Computed values

RPA@r2SCAN gives PbNbNO2 in I4cm an E_f of -1.58 eV atom⁻¹.

WC predicts that Al2NP in Pmc21 has an E_f of -0.95 eV atom⁻¹.

r2SCAN-L gives YCuGa5 in P4/mmm an E_f of -0.30 eV atom⁻¹.

PBEsol+D3(BJ) gives MgZnGeS4 in I-4 an E_f of -0.87 eV atom⁻¹.

LAK predicts that Be2Sn2P3Bi in C2 (remark: doubtful: it includes the strain energy of another functional's geometry) has an E_f of -0.07 eV atom⁻¹.

BEEF-vdW predicts that CsK3AuCl3 in Pm-3m has an E_f of -1.67 eV atom⁻¹.

r2SCAN meta-GGA gives InWN3 in P21/m an E_f of -0.20 eV atom⁻¹.

DFT (PBEsol) gives NiAg3 in Pm-3m an E_f of 0.19 eV atom⁻¹.

r2SCAN+D3(BJ) predicts that ordered Cd0.125Zn0.875S in P3m1 has an E_f of -0.99 eV atom⁻¹.

revTPSS predicts that BaCaF2Br2 in P4mm (remark: doubtful: it includes the strain energy of another functional's geometry) has an E_f of -3.11 eV atom⁻¹.

DFT (PBEsol) gives Ta2NbAsN2 in Amm2 an E_f of -0.89 eV atom⁻¹.

DFT (PBEsol) predicts that RbTlS5 in Cm has an E_f of -0.38 eV atom⁻¹.

HSE06+D3(BJ) gives CaBi2O4 in C2/m an E_f of -1.74 eV atom⁻¹.

PET-OMAD-S (machine-learned potential) predicts that ordered Sn0.5Si0.5P in I-42d has an E_f of 0.03 eV atom⁻¹.

r2SCAN meta-GGA gives Ba4Tl3InBiAs3 in Cm an E_f of -0.86 eV atom⁻¹.

PET-MAD-S 1.6 (machine-learned potential) predicts that NaMgAs in P-6m2 has an E_f of -0.59 eV atom⁻¹.

LAK predicts that ZrPt2S5Se in P3m1 (remark: doubtful: it includes the strain energy of another functional's geometry) has an E_f of -0.84 eV atom⁻¹.

MACE-MPA-0 (machine-learned potential) gives YHfIrZn in F-43m an E_f of -0.51 eV atom⁻¹.

DFT-LDA gives Na2Li2SrP2 in R-3m (remark: doubtful: it includes the strain energy of another functional's geometry) an E_f of -0.73 eV atom⁻¹.

PET-OMat-S (machine-learned potential) predicts that SnCdSe2 in P-4m2 has an E_f of -0.41 eV atom⁻¹.

r2SCAN+rVV10 gives Ga5AlP5As in P3m1 an E_f of -0.51 eV atom⁻¹.

DFT (PBEsol) predicts that KCuGaBO4 in I-4 has an E_f of -1.64 eV atom⁻¹.

r2SCAN meta-GGA predicts that Al3As2Sb in I-4m2 has an E_f of -0.47 eV atom⁻¹.

DFT (PBEsol) predicts that In2Ga2AsSb2P in Pm has an E_f of -0.12 eV atom⁻¹.